{"compound": "cubic Kr", "space_group": "Fm3̄m, No. 225", "method": "r2SCAN+D3(BJ)", "volume [Å^3/atom]": 46}
{"compound": "tetragonal La₂HfRh₄Ge₃", "space_group": "P4̄m2, No. 115", "system": "(100) plane strained biaxially by -2%", "method": "PBEsol", "calculated E_gap [eV]": 0.0}